DFT results

Compound	Space group	Case	Method	Result	measured
Au₂Lu	I4/mmm	-	PET-OMAD-S (machine-learned potential)	V/N 19 Å³ per atom	-
zinc-blende GaAs	-	+1.5% equibiaxial strain in (111)	GGA-PBE	E_strain 4.126 meV atom⁻¹; avg. in-plane stress (+ = tension) 1.928 GPa	-
B2 GaRu	-	-	GGA-PBEsol	lattice parameter along the a axis 2.989 Å; density 10.62 g/cm3; avg. NN distance r_NN 2.589 Å; minimum first-shell distance around Ru 2.589 Å; maximum distance from Ru to its first-shell neighbors 2.589 Å	a = 3.01 Å (CsCl type)
ZnLa	Pm3̄m	-1% equibiaxial strain in (110)	PET-OMat-S (machine-learned potential)	softest optical mode frequency at q = 0 (negative if unstable) 110.7 cm^-1	-